Calculated properties

According to LAK, rhombohedral Nb3Ta3PtAl in R3 (biaxially strained by +2.25% in the (0001) plane, cell otherwise fixed) has an electronic density of states near the Fermi level (within about 0.2 eV) of 1.093 states/eV per atom.
According to r2SCAN meta-GGA, trigonal MgAl2 in P-3m1 has an electronic density of states near the Fermi level (within about 0.2 eV) of 0.338 states/eV per atom and an average Fermi velocity of 12.18 10⁵ m/s.
At the MS2 level, tetragonal Fe6PtCo in P4/mmm (+3% biaxial strain parallel to (110)) shows an electronic density of states near the Fermi level (within about 0.2 eV) of 0.491 states/eV per atom, a spin polarization P close to the Fermi level of -38.77 % and a maximum atom-resolved spin moment of 2.861 μ_B.
At the r2SCAN meta-GGA level, trigonal MoCoNiSi6 in P3m1 shows an electronic density of states near the Fermi level (within about 0.2 eV) of 0.310 states/eV per atom.
According to DFT (PBE), monoclinic GaTaSe4 in P2/m has an electronic density of states near the Fermi level (within about 0.2 eV) of 0.292 states/eV per atom.
At the DFT-LDA level, rock-salt ScS in Fm-3m shows an electronic density of states near the Fermi level (within about 0.2 eV) of 0.494 states/eV per atom, an average Fermi velocity of 7.651 10⁵ m/s, a shear modulus (VRH average) of 62.79 GPa, an E_Hill of 160.2 GPa, a stiffness matrix element C11 of 292.8 GPa and a stiffness matrix element C12 of 31.89 GPa.
According to r2SCAN meta-GGA, hexagonal Y2BiP3 in P-6m2 (in the Y2TlP3 lattice) (remark: doubtful) has an electronic density of states near the Fermi level (within about 0.2 eV) of 0.051 states/eV per atom.
At the WC level, full-Heusler VFe2Sn (remark: not the ground state) shows an electronic density of states near the Fermi level (within about 0.2 eV) of 1.060 states/eV per atom, an average Fermi velocity of 1.425 10⁵ m/s, a spin polarization P close to the Fermi level of 76.83 % and a maximum atom-resolved spin moment of 0.574 μ_B.
At the DFT (PBEsol) level, FeCoPd2 in Fm-3m (on the lattice of FeCoNi2) shows an electronic density of states near the Fermi level (within about 0.2 eV) of 1.430 states/eV per atom, an average Fermi velocity of 2.579 10⁵ m/s, a spin polarization P close to the Fermi level of -52.70 % and a maximum atom-resolved spin moment of 2.685 μ_B.
According to r2SCAN meta-GGA, a two-dimensional structure of VPBr (isotropic in-plane strain of -1%) has an electronic density of states near the Fermi level (within about 0.2 eV) of 0.576 states/eV per atom and a maximum atom-resolved spin moment of 0.487 μ_B.
According to DFT (PBEsol), Zr2TiC3 in P-3m1 has an electronic density of states near the Fermi level (within about 0.2 eV) of 0.155 states/eV per atom.
According to DFT-LDA, VGe3 in Pm-3n (+1.5% uniaxial strain along [111]) has an electronic density of states near the Fermi level (within about 0.2 eV) of 0.569 states/eV per atom and a maximum atom-resolved spin moment of 1.698 μ_B.